Q: What does hybrid DFT (HSE06) give for an O atom (bonded to 2 Zn at 1.97 to 2.29 Å and 2 In at 2.14 to 2.21 Å; 2.6 Å from the defect's centre; 3.2 Å into the amorphous In3GaZn2O8 from the interface) at an O vacancy (charge 0; 5.2 Å into the amorphous In3GaZn2O8 from the interface) in a stack of a-Al₂O₃/a-In₃GaZn₂O₈ stack (remark: one small model of the interface)?
A: The IAO partial charge on O in the ground state is -1.06 e.

Q: What does hybrid DFT (HSE06) give for an O atom (bonded to 3 Hf at 2.05 to 2.14 Å; 5.1 Å from the defect's centre; 5.8 Å into the amorphous HfO2 from the other interface) at an O vacancy (charge 0; 5.1 Å into the amorphous HfO2 from the interface) in a stack of a-HfO₂/a-Al₂O₃ stack (remark: one small model of the interface)?
A: The IAO partial charge on O in the ground state is -0.79 e.

Task: estimate the hybrid DFT (HSE06) result for an O atom (bonded to 1 Ga at 1.82 Å, 1 Zn at 1.98 Å and 1 In at 2.05 Å; 2.1 Å from the defect's centre; 1.8 Å into the amorphous InGaZnO4 from the interface) at a Ga vacancy with added H (charge -2; 1.1 Å into the amorphous InGaZnO4 from the interface) in a stack of a-SiO₂ on a-InGaZnO₄ (model 2) (remark: one small model of the interface; includes a wider rearrangement of the stack; atoms move off their sites).
Answer: IAO partial charge on O in the ground state -0.97 e

Q: What does hybrid DFT (HSE06) give for an O atom (bonded to 2 Si at 1.63 to 1.66 Å with an angle of 164°; 3.5 Å from the defect's centre; 1.0 Å into the amorphous SiO2 from the interface at the Si face (0001) of 4H-SiC) at an O vacancy with added F (charge 0; spin moment 1 μB; 1.0 Å into the amorphous SiO2 from the interface at the Si face (0001) of 4H-SiC) in a stack of SiO₂/4H-SiC (polar faces) (remark: one small model of the interface)?
A: The IAO partial charge on O in the ground state is -0.90 e.

Task: estimate the hybrid DFT (HSE06) result for an O atom (bonded to 3 Si at 1.75 to 1.89 Å; 1.8 Å from the defect's centre; 1.4 Å into the amorphous SiO2 from the interface) at a Si dangling bond (backed by three O) (charge +1; 1.0 Å into the amorphous SiO2 from the interface) in a stack of SiO₂/Si(111) (model 2) (remark: one small model of the interface).
Answer: IAO partial charge on O in the ground state -0.82 e

Task: estimate the hybrid DFT (HSE06) result for an O atom (bonded to 2 Si at 1.61 to 1.64 Å with an angle of 152°; 3.4 Å from the defect's centre; 0.6 Å into the amorphous Si4O5N2 from the interface) at an O vacancy with added H (charge +1; 0.1 Å into the Si from the interface) in a stack of Si₄O₅N₂/Si(001) interface (remark: one small model of the interface).
Answer: IAO partial charge on O in the ground state -0.89 e

Task: estimate the hybrid DFT (HSE06) result for an O atom (bonded to 1 Al at 1.78 Å and 2 Ga at 1.85 to 2.26 Å; 2.3 Å from the defect's centre; 0.2 Å into the amorphous Al2O3 from the interface) at a Ga dangling bond (backed by two As and one O) (charge -1; 0.2 Å into the GaAs from the interface) in a stack of Al₂O₃ on the Ga-terminated (001) face of GaAs (remark: one small model of the interface; includes a wider rearrangement of the stack).
Answer: IAO partial charge on O in the ground state -0.81 e

Q: What does hybrid DFT (HSE06) give for an O atom (bonded to 1 H at 0.98 Å, 2 Hf at 2.19 to 2.48 Å and 1 Zr at 2.32 Å; bonded to the added H; 2.1 Å into the amorphous Hf0.5Zr0.5O2 from the SiO2/Hf0.5Zr0.5O2 interface nearest the channel's lower face) at interstitial H (charge +1; 1.4 Å into the amorphous Hf0.5Zr0.5O2 from the SiO2/Hf0.5Zr0.5O2 interface nearest the channel's lower face) in a stack of Hf₀.₅Zr₀.₅O₂/SiO₂/Si(001) (remark: one small model of the interface)?
A: The IAO partial charge on O in the ground state is -0.79 e.

Q: What does hybrid DFT (HSE06) give for an O atom (bonded to 4 Al at 1.75 to 2.22 Å; 3.0 Å from the defect's centre; 2.2 Å into the amorphous Al2O3 from the interface) at an O vacancy (charge +2; 3.0 Å into the amorphous Al2O3 from the interface) in a stack of a-ZrO₂/a-Al₂O₃ stack (remark: one small model of the interface; includes a wider rearrangement of the stack)?
A: The IAO partial charge on O in the ground state is -0.86 e.

Task: estimate the hybrid DFT (HSE06) result for an O atom (bonded to 1 Si at 1.63 Å and 2 Zr at 2.17 to 2.33 Å; 4.8 Å from the defect's centre; 0.1 Å into the amorphous ZrO2 from the interface) at an O vacancy (charge +2; 2.8 Å into the amorphous ZrO2 from the interface) in a stack of a-ZrO₂/a-SiO₂ stack (remark: one small model of the interface; includes a wider rearrangement of the stack; atoms move off their sites).
Answer: IAO partial charge on O in the ground state -0.91 e

Task: estimate the hybrid DFT (HSE06) result for an O atom (bonded to 3 Hf at 1.97 to 2.26 Å; 5.0 Å from the defect's centre; 2.0 Å into the monoclinic HfO2 from the interface) at a regular Si atom (as a self-trapping site) (charge -2; 1.4 Å into the amorphous SiO2 from the interface) in a stack of amorphous SiO₂ with a monoclinic HfO₂(001) overlayer (remark: one small model of the interface; atoms move off their sites).
Answer: IAO partial charge on O in the ground state -0.78 e

Task: estimate the hybrid DFT (HSE06) result for an O atom (bonded to 1 H at 0.98 Å, 1 Si at 1.70 Å and 1 Hf at 2.19 Å; bonded to the added H; 2.3 Å into the amorphous SiO2 from the SiO2/HfO2 interface nearest the channel's lower face) at interstitial H (charge +1; 2.8 Å into the amorphous SiO2 from the SiO2/HfO2 interface nearest the channel's lower face) in a stack of HfO₂/SiO₂ gate stack on Si₀.₇₅Ge₀.₂₅(001) biaxially strained to Si (remark: one small model of the interface; the alloy is an ordered stand-in).
Answer: IAO partial charge on O in the ground state -0.79 e

Q: What does hybrid DFT (HSE06) give for an O atom (bonded to 3 Hf at 2.01 to 2.21 Å; 0.3 Å from the defect's centre; 3.2 Å into the amorphous HfO2 from the SiO2/HfO2 interface nearest the channel's upper face) at an O vacancy (charge +2; 3.5 Å into the amorphous HfO2 from the SiO2/HfO2 interface nearest the channel's upper face) in a stack of HfO₂/SiO₂/Si(001) (remark: one small model of the interface; atoms move off their sites; the defect has rebonded away from its first site)?
A: The IAO partial charge on O in the ground state is -0.76 e.